Computed values

When Ag2Cs3I (P4/mmm) is calculated with HSE06, the lattice constant a is 4.605 Å, the cell parameter along the c axis is 13.86 Å, the density is 4.188 g/cm³, the mean nearest-neighbor separation is 3.973 Å, the minimum distance from Ag to its nearest neighbors is 3.959 Å and the longest Ag bond length in the first coordination shell is 4.679 Å.

We ran r2SCAN+D3(BJ) on Sb3Ga3N5As (P3m1) (-0.5% (0001) biaxial strain) and found that its lattice constant a is 3.227 Å, its cell parameter along the c axis is 23.00 Å, its density is 5.759 g/cm³, its mean nearest-neighbor separation is 2.039 Å, its minimum distance from Sb to its nearest neighbors is 2.130 Å and its longest Sb bond length in the first coordination shell is 2.244 Å.

When Re2Y2CSi2 (C2/m) is calculated with r2SCAN, the lattice constant a is 10.94 Å, the length of lattice vector b is 3.999 Å, the cell parameter along the c axis is 6.936 Å, the density is 8.566 g/cm³, the mean nearest-neighbor separation is 2.280 Å and the β angle of the conventional unit cell is 127.8 deg.

When ordered ScNbFeSi0.5Ge1.5 (Cm) (-1.5% (100) biaxial strain) is calculated with r2SCAN, the lattice constant a is 10.00 Å, the length of lattice vector b is 3.755 Å, the cell parameter along the c axis is 9.282 Å, the density is 6.777 g/cm³, the mean nearest-neighbor separation is 2.434 Å and the minimum distance from Si to its nearest neighbors is 2.226 Å.

When InGeP (P63mc) (-1.5% (11-20) biaxial strain) is calculated with PBEsol, the lattice constant a is 3.631 Å, the cell parameter along the c axis is 10.75 Å, the density is 5.818 g/cm³, the mean nearest-neighbor separation is 2.580 Å, the minimum distance from In to its nearest neighbors is 2.849 Å and the longest In bond length in the first coordination shell is 3.089 Å.

When In2AgLiSe4 (C2) is calculated with r2SCAN, the lattice constant a is 8.598 Å, the length of lattice vector b is 11.78 Å, the cell parameter along the c axis is 6.080 Å, the density is 5.038 g/cm³ and the mean nearest-neighbor separation is 2.583 Å.

We ran r2SCAN on Mo3Nb5 (P4/mmm) (external pressure of 15 GPa) and found that its lattice constant a is 3.169 Å, its cell parameter along the c axis is 12.71 Å, its density is 9.788 g/cm³, its mean nearest-neighbor separation is 2.722 Å, its minimum distance from Nb to its nearest neighbors is 2.715 Å and its longest Nb bond length in the first coordination shell is 3.239 Å.

We ran r2SCAN on HfTiAu2 (C2/m) (+3.6% uniaxial strain along [100]) and found that its lattice constant a is 9.702 Å, its length of lattice vector b is 6.156 Å, its cell parameter along the c axis is 6.900 Å, its density is 14.00 g/cm³, its mean nearest-neighbor separation is 2.847 Å and its minimum distance from Hf to its nearest neighbors is 2.862 Å.

When InAgSr6 (I4/mmm) (+0.75% [110] uniaxial strain) is calculated with r2SCAN, the lattice constant a is 5.819 Å, the cell parameter along the c axis is 20.69 Å, the density is 3.547 g/cm³, the mean nearest-neighbor separation is 3.618 Å, the minimum distance from Ag to its nearest neighbors is 3.459 Å and the longest Ag bond length in the first coordination shell is 3.459 Å.

When CuPt4Ni3 (P4/mmm) (external pressure of 2.5 GPa) is calculated with PBEsol, the lattice constant a is 2.688 Å, the cell parameter along the c axis is 14.20 Å, the density is 16.51 g/cm³, the mean nearest-neighbor separation is 2.593 Å, the minimum distance from Ni to its nearest neighbors is 2.583 Å and the longest Ni bond length in the first coordination shell is 2.688 Å.

When Ti3InO (Cmcm) is calculated with r2SCAN, the lattice constant a is 3.060 Å, the length of lattice vector b is 11.09 Å, the cell parameter along the c axis is 8.801 Å, the density is 6.102 g/cm³ and the mean nearest-neighbor separation is 2.231 Å.

When Sn4H8N2S2 (C2/c) (+1% (001) biaxial strain) is calculated with r2SCAN+rVV10, the lattice constant a is 14.41 Å, the length of lattice vector b is 5.603 Å, the cell parameter along the c axis is 13.31 Å, the density is 3.602 g/cm³, the mean nearest-neighbor separation is 1.769 Å and the minimum distance from H to its nearest neighbors is 1.705 Å.

When ordered Hf0.5Zr0.25Ti0.25N (C2/m) is calculated with r2SCAN, the lattice constant a is 10.49 Å, the length of lattice vector b is 3.170 Å, the cell parameter along the c axis is 5.489 Å, the density is 10.20 g/cm³, the mean nearest-neighbor separation is 2.205 Å and the β angle of the conventional unit cell is 99.95 deg.

We ran r2SCAN on Sn2PbBaO6 (Pmm2) and found that its lattice constant a is 4.122 Å, its length of lattice vector b is 8.226 Å, its cell parameter along the c axis is 4.121 Å, its density is 8.057 g/cm³, its mean nearest-neighbor separation is 2.184 Å and its minimum distance from Pb to its nearest neighbors is 2.573 Å.

When NiZrGe (P4/nmm) (external pressure of 15 GPa) is calculated with r2SCAN, the lattice constant a is 3.727 Å, the cell parameter along the c axis is 6.288 Å, the density is 8.464 g/cm³, the mean nearest-neighbor separation is 2.491 Å, the minimum distance from Ge to its nearest neighbors is 2.389 Å and the longest Ge bond length in the first coordination shell is 2.728 Å.

When SnAl2SrBa2O9 (P-3m1) (+1.5% (0001) biaxial strain) is calculated with r2SCAN, the lattice constant a is 5.682 Å, the cell parameter along the c axis is 6.781 Å, the density is 5.947 g/cm³, the mean nearest-neighbor separation is 2.116 Å, the minimum distance from O to its nearest neighbors is 1.937 Å and the longest O bond length in the first coordination shell is 2.077 Å.